Computed values

Calculations on HfMo2P6Sr (Pma2) with PBEsol yield an enthalpy of formation of -0.70 eV per atom.

With PBE, we obtain for HfTiSi2 (Pmc21) (+1.5% biaxial strain in the (001) plane) a lattice parameter a of 3.775 Å, a b-axis lattice constant of 5.219 Å, a lattice constant c of 6.664 Å, a density ρ of 7.146 g/cc, a mean NN distance of 2.560 Å and a smallest first-neighbour distance of titanium of 2.659 Å.